Calculated properties

Task: estimate the SCAN result for the point defect V_Sb^0 in ordered GaP0.25As0.5Sb0.25 (P-4m2) (32-site supercell, all Δμ = 0 relative to the elemental phases) (remark: doubtful: it includes the strain energy of another functional's geometry).
Answer: E_form 2.73 eV

Task: estimate the PBEsol result for the point defect V_Cs^0 in CsLiMgS2 (I-4m2) (calculated in a cell of 25 atoms) (remark: doubtful: the moment doesn't fit the electron count, so bands are partly filled on this k-mesh).
Answer: total spin magnetic moment of the cell 0.855 Bohr magnetons and maximum atom-resolved spin moment 0.079 Bohr magnetons

Task: estimate the HSE06 result for a (11-20) slab of Ru2RhCoAl4 (R3m) (6.2 Å thick film) (remark: doubtful: it includes the strain energy of another functional's geometry).
Answer: surface energy σ 2.55 J/m^2

Task: estimate the HISS result for a (100) slab of In5GaP6 (C2) (12.3 Å thick film).
Answer: conduction band minimum below the vacuum level 3.63 eV

Q: What does PBEsol give for a (001) slab of BaCu2HfSe4 (I222) (12.7 Å thick film)?
A: The theoretical electronic band gap is 1.50 eV.

Task: estimate the r2SCAN+SOC result for the point defect Ru_i^0 in La9Ru4In5 (I4/mmm) (36-site supercell, all Δμ = 0 relative to the elemental phases) (remark: doubtful: it includes the strain energy of another functional's geometry).
Answer: E_form 0.67 eV

Q: What does mBEEF give for a (100) slab of SrAuGa2Sn (Imm2) (6.5 Å thick film) (remark: doubtful)?
A: The density of electronic states g(E) within roughly 0.2 eV on either side of the Fermi level is 0.575 states/eV per atom.

Task: estimate the PBEsol result for the point defect Sn_Zn (4-fold site) in Zn2Mo3O8 (P63mc) (1 in every 4 substituted) (remark: doubtful: this method may have relaxed the cell to another structure than the given one).
Answer: substitution energy E_sub 2.28 eV

Q: What does PBEsol give for a neutral Te-on-Se antisite (site 1 of 3) in Pb3CdSe3Te (R3m) (32-atom cell, from the pure elements)?
A: The E_form is 0.43 eV.

Q: What does HSE06 give for a (001) slab of europium(II) molybdate (I41/a) (8.6 Å thick film)?
A: The net magnetic moment μ is 1.17 Bohr magnetons per atom.

Task: estimate the HSE12s result for the point defect Hf_Sr (next to 4 In and 3 Sn) in Sr2InSn (P21/m) (1 in every 16 substituted).
Answer: density of electronic states g(E) within roughly 0.4 eV on either side of the Fermi level 0.386 states/eV per atom

Q: What does r2SCAN give for the point defect V_Mg^0 in BaMg2LaCo (P4/mmm) (calculated in a cell of 30 atoms)?
A: The density of electronic states g(E) within roughly 0.4 eV on either side of the Fermi level is 0.724 states/eV per atom.

Task: estimate the HSE06+D3(BJ) result for a neutral H interstitial in WMo3S6Se2 (Imm2) (24-atom cell, from the pure elements) (remark: doubtful: it includes the strain energy of another functional's geometry).
Answer: E_form 1.48 eV

Q: What does PBEsol give for the point defect Cr_V (site 2 of 2) in V4InC2As (P-6m2) (1 in every 16 substituted)?
A: The substitution energy E_sub is 0.85 eV.

Task: estimate the HSE06 result for Rb2PdF3Br (Amm2) (remark: doubtful).
Answer: theoretical widest DOS gap near the Fermi level E_F 3.159 eV

Q: What does r2SCAN-L give for the point defect Ge_Sb (site 1 of 3) in Ga7P2As2Sb3 (Cm) (1 in every 9 substituted)?
A: The theoretical energy gap between occupied and unoccupied states is 0.000 eV.

Task: estimate the PBEsol result for BaSc4Al5 (P4/mmm) (remark: without LO-TO splitting).
Answer: highest phonon wavenumber at q = 0 (without LO–TO splitting) 280 1/cm

Task: estimate the v2-sregTM result for Nb substituting for Ta in Ta3W2Mo3 (R-3m) (1 in 12).
Answer: density of electronic states g(E) within roughly 0.4 eV on either side of the Fermi level 0.563 states/eV per atom

Q: What does PBEsol give for a (10-10) slab of Y3ZnAl2 (P-3m1) (4.4 Å thick film)?
A: The surface energy σ is 1.32 J/m^2.

Q: What does AM05 give for a neutral B interstitial in MgGa12 (Im-3) (52-atom cell, Mg-rich) (remark: doubtful: it includes the strain energy of another functional's geometry)?
A: The E_form is 1.80 eV.

Q: What does HSE06 give for the point defect Y_In in hexagonal InGaO3 (P63/mmc) (1 in every 6 substituted)?
A: The theoretical widest DOS gap near the Fermi level E_F is 3.492 eV and the theoretical energy gap between occupied and unoccupied states is 3.492 eV.
In experiments on undoped InGaO3 (β-Ga2O3 type, C2/m), the band gap is 3.3 eV (approximate).

Q: What does PBEsol give for the point defect Ge_Al (12-fold site) in UFe4Al8 (C2/m) (1 in every 16 substituted)?
A: The density of electronic states g(E) within roughly 0.4 eV on either side of the Fermi level is 0.943 states/eV per atom, the spin polarization around the Fermi energy is 23.13 %, the total spin magnetic moment of the cell is 12.7 Bohr magnetons and the maximum atom-resolved spin moment is 1.382 Bohr magnetons.

Task: estimate the HSE06 result for a (010) slab of Ni7In3 (C2/m) (7.6 Å thick film) (remark: doubtful: it includes the strain energy of another functional's geometry).
Answer: surface energy σ 1.64 J/m^2

Task: estimate the SevenNet-l3i5 (machine-learned potential) result for HfZr3Au2 (P4mm) (remark: without LO-TO splitting).
Answer: highest phonon wavenumber at q = 0 (without LO–TO splitting) 176 1/cm